Computed values

1. OH⁻-induced rupture of the Si–C bond of SiF3-CH(SiH3)2 (a molecular model of SiC or SiCO) in aqueous media, 3 added explicit waters, c(etchant) = 1 mol/L, along the associative path: DLPNO-CCSD(T)/CBS//B3LYP-D4 plus ωB97M-V/SMD solvation (remark: this method missed its lab check; in ωB97M-V/SMD it lies below a neighboring minimum, so is no barrier from that side) free energy at 25 °C of the third activated complex (4 hydrogen transfers) with the separated reactants taken as zero 47.2 kJ/mol
2. MoC (space group #187), shear displacement of 1/3[2-1-10] across the (01-11) slip plane: r2SCAN (remark: not checked against measurements) unstable stacking fault energy γ_usf with relaxation only normal to the slip plane 3008 mJ/m², normalized displacement at the GSFE curve maximum, with atoms relaxed only normal to the fault plane 0.5, maximum restoring stress, relaxation along the plane normal only 36.00 GPa
3. w-AlN:Er with Er at 25% of cation sites, fully relaxed, single Al36Er12N48 SQS, single domain: PBEsol (remark: the same calculation in r2SCAN+rVV10 missed its lab check) piezoelectric charge coefficient (d33) 14.4 pm/V, piezoelectric charge coefficient (d31) -6.0 pm/V, piezoelectric charge coefficient (d15) -4.4 pm/V, effective d33,f of a film clamped by its substrate, along c 8.44 pm/V
4. (2,4-dimethylpentadienyl)(ethylcyclopentadienyl)ruthenium adsorbed on bare θ-TaN(0001), ending in Ta, coverage 1.12 × 10¹⁴ cm⁻², molecular state: vdW-DF2 (remark: partly dissociated, with a bond stretched by over 18%; the surface is metastable, as it has a lower form; at best metastable, as a reacted form is lower in r2SCAN+rVV10) minimum Ru-Ta distance between adsorbate Ru and surface Ta 2.78 Å
5. the reaction 6 AlH3(N(CH3)3)(g) + 1/2 [ScI3]2(g) → Al3Sc(s) + 3 AlI(g) + 6 N(CH3)3(g) + 9 H2(g): r2SCAN+rVV10//rev-vdW-DF2 (remark: this method missed its lab check, putting depositions too far uphill) reaction energy (electronic) 6.08 eV, reaction free energy ΔG(T = 200 °C, pi = 1 bar for each gas) -1.27 eV, reaction free energy ΔG(T = 300 °C, pi = 1 bar for each gas) -2.69 eV, reaction free energy ΔG(T = 400 °C, pi = 1 bar for each gas) -4.13 eV
6. beta-Si3N4, Si_N-H_i complex, charge +1, spin 1/2, on the N site with 3 Si at a mean 1.74 Å, about Cs symmetry, nucleus: Si with 4 N at 1.70 to 1.83 Å, 4.62 Å from the atom with the most spin: DD-PBE0 on HSE06 geometries (remark: this charge is never the stable one) net spin within the atom's Voronoi cell 0.008 electrons
7. oxidation of the Si–H bond in SiH2F-H by HO2⁻ in water, stepwise oxidative pathway, 1 M etchant, 3 added explicit waters: DLPNO-CCSD(T)/CBS//B3LYP-D4 plus ωB97M-V/SMD solvation (remark: this method missed its lab check) Gibbs free energy of the reactant complex relative to the separated reactants at 25 °C 30.5 kJ/mol, Gibbs energy of the addition intermediate at 25 °C measured from the isolated reactants -30.6 kJ/mol, Gibbs free energy of TS2 (H–O formation, Si–H and O–O cleavage, H transfer) relative to the separated reactants at 25 °C 23.3 kJ/mol, Gibbs free energy change from the separated reactants to the product complex at 25 °C -473.2 kJ/mol
8. TiN(100) slab, initially bare, with Br surface coverage of 8.4 atoms per square nanometre, reaction Br(g) → Br(surface), 0.71 nm² slab cell: RPBE//r2SCAN+rVV10 (remark: not checked against measurements) average reaction energy from zero to this coverage -2.23 eV
9. α-quartz SiO2 (space group P3221), As on Si's site, charge 0, spin 1/2, about C2 symmetry, nucleus: O with 2 Si at 1.61 to 1.62 Å, 4.17 Å from the atom with the most spin, mean of 2 alike: PBEsol on HSE06 geometries (remark: this charge is never the stable one) isotropic hyperfine parameter a for ¹⁷O -3.59 MHz, A_dip(¹⁷O) (A∥ = A_iso + 2A_dip) -3.22 MHz, CQ(¹⁷O) -4.69 MHz, net spin within the atom's Voronoi cell 0.018 electrons
10. Y_Zr–V_O complex at the 180° (010) domain wall in orthorhombic Pca2_1 ZrO2, opposite sign of tetragonal distortion in the two domains, no polar-layer offset, local Pbca structure, defect of charge +1 at fractional coordinates (0, 0, 0) and (0.25, -0.25, -0.25) of the paraelectric parent, 3-coordinated oxygen site, wall area 54 Å² per defect: r2SCAN+rVV10 (remark: not checked against measurements; the defect partly reverses its neighbours; the defect changes its form as the wall passes; uncorrected for its images' field, which can attract the wall) absolute domain-to-domain energy difference of the defect 0.163 eV
11. wurtzite AlN with Mg on 16.7% of the cation sites and Ti on 16.7% of the cation sites, (0001) film at +3% biaxial strain, one quasi-random Al32Mg8Ti8N48 cell, single domain: PBEsol (remark: not checked against measurements) second-order elastic constant C11 280 GPa, second-order elastic constant C12 116 GPa, second-order elastic constant C13 119 GPa, second-order elastic constant C33 127 GPa, second-order elastic constant C44 110 GPa
12. the gas-phase dissociative electron attachment e⁻ + GeMe2(OMe)2 → GeMe2(OMe) + OCH3⁻: r2SCAN-D4//ωB97X-D3(BJ) (remark: not checked against measurements) thermochemical reaction threshold ΔE(0 K) 2.37 eV
13. amorphous InGaZnO4 generated with a cooling rate of 270 K/ps, In atom (with a share of the trapped electrons; neighbours O at 2.14, 2.23, 2.24, 2.38 and 2.63 Å; nearest metal In at 2.80 Å; 5.23 Å from the defect) at an O vacancy holding one H (charge -1; as H on metal; the missing O was bonded to 2 In and 2 Ga; nearest metals Ga at 1.8 Å, Ga at 2.3 Å, In at 2.5 Å, Zn at 3.4 Å and In at 3.5 Å): LAK ΔSCF on r2SCAN geometries (remark: not checked against measurements; a learned potential made the glass; the structure isn't a minimum in HSE06; it may ionize in a larger cell; metals trap two of the electrons, and in HSE06 such forms are almost never as stable as charge +1; includes a lasting rearrangement of the glass; without the cell's charged background, about 0.2 eV higher per unit of positive charge) In 3d core-level binding energy shift relative to the In average in the defect-free film -0.14 eV
14. surface reaction between RuF5* and Si(CH3)3* giving RuF4* and SiF(CH3)3* on ruthenium (0001): RPBE//rev-vdW-DF2 (remark: a lower minimum lies just before the saddle; further bonds break past the saddle) E_act vs. separately adsorbed reactants 0.68 eV
15. P-adsorbed IrSi(011) (Si termination, axis order b < a < c), slab cell with a surface area of 1.57 nm²: r2SCAN+rVV10//rev-vdW-DF2 (remark: not checked against measurements) average formation energy per adsorbed species at 0.6 per square nanometre, relative to PH3 and H2 in the gas phase -0.97 eV, average formation energy per adsorbed species at 5.1 per square nanometre, relative to PH3 and H2 in the gas phase -0.88 eV, average formation energy per adsorbed species at 7.6 per square nanometre, relative to PH3 and H2 in the gas phase -0.91 eV, average formation energy per adsorbed species at 10.2 per square nanometre, relative to PH3 and H2 in the gas phase -0.93 eV, average formation energy per adsorbed species at 10.8 per square nanometre, relative to PH3 and H2 in the gas phase -0.89 eV, average formation energy per adsorbed species at 15.3 per square nanometre, relative to PH3 and H2 in the gas phase -0.66 eV
16. gas-phase dissociative ionization e⁻ + BF3(OMe2) → BF3 + Me2O⁺ + 2 e⁻: CCSD(T)//ωB97X-D3(BJ) (remark: not checked against measurements) thermochemical reaction threshold ΔE(0 K) 10.53 eV
17. cubic perovskite SrTiO3, Y_Sr: HSE06 (remark: a further charge may be stable; this method missed its lab check) highest stable charge state 1 e, lowest stable charge state 0.00 e
18. free-standing ZrO2 slab (parent phase: tetragonal P42/nmc, orientation: (112), cation layers: 8), indices w.r.t. 3.6×3.6×5.2 Å cell, 1×2 in-plane repeat, clean: one-shot HSE06 on r2SCAN+rVV10 orbitals and geometries (remark: not checked against measurements; it may have no barrier to the lower form; only metastable; the k-mesh can miss a band edge) ionisation energy I measured to the upper of the slab's two vacuum levels 6.95 eV, ionisation energy on the lower-vacuum-level side 6.63 eV, higher-vacuum-level-side electron affinity 2.09 eV, EEA on the low-vacuum-level side of the slab 1.77 eV, calculated VBM–CBM gap (counting any surface states) 4.9 eV
19. the aqueous cleavage of the Ge-O bond of Ge(OH)3-OGeH3 (a cluster model of GeO2) by HF, 3 further explicit waters, etchant at 1 mol/L, associative path: r2SCAN-D4/SMD//B3LYP-D4 (remark: this method missed its lab check; the change with temperature is unreliable) decadic logarithm of the Eyring–Polanyi rate per bond in s⁻¹ at 80 °C with etchant at 1 mol dm⁻³ 6.2
20. dissociation of adsorbed SiBr2Cl2 into SiBrCl2* and Br* on Si-terminated t-MoSi2(112) (tetragonal): optB88-vdW//rev-vdW-DF2 (remark: the same calculation in rev-vdW-DF2 missed its lab check) forward barrier Ea,fwd, referenced to the adsorbed reactant 0.41 eV, Ea,app (from the gas-phase reactant) -0.19 eV
21. tetragonal (P42/nmc) ZrO2 co-doped with 3.12 at.% Ca and 6.25 at.% Ta (cation basis), 0 GPa, Zr29Ta2CaO64 quasirandom supercell, single configuration: r2SCAN+rVV10 (remark: this method missed its lab check) energy above the polar orthorhombic phase (Pca2_1) 23.9 meV per formula unit
22. YSi (space group #63), yttrium-on-silicon-site plus silicon monovacancy pair: RPBE (remark: not checked against measurements) complex binding energy (energy released on pairing) for Si vacancy and Y on Si's site 1.48 eV
23. CF4 on clean Co(0001), coverage 1.19 × 10¹⁴ cm⁻², molecular state: r2SCAN+rVV10 adsorption-induced deformation energy of the surface 0.00 eV, adsorbate distortion energy 0.00 eV, interaction energy between the distorted adsorbate and distorted surface -0.22 eV, adsorption energy contribution from nonlocal vdW correlation -0.18 eV, zero-point vibrational energy difference upon adsorption 0.01 eV, harmonic wavenumber of the highest-frequency adsorbate mode 1245 cm-1
24. Ge(100)-(2×1), with one H on each dimer atom, reaction Ge-H* + ZnEt2 → Ge-ZnEt* + C2H6 (ligand exchange on a hydrogen-ended surface), 1.28 nm² cell: ωB97M-V//r2SCAN+rVV10 with a CCSD(T) cluster correction (remark: not checked against measurements) reactant adsorption energy (negative if bound) -0.63 eV, overall reaction energy, from separated reactants to separated products -1.26 eV, reaction energy ΔE, separated reactants → adsorbed products (before desorption) -1.55 eV, desorption energy of the gaseous product 0.29 eV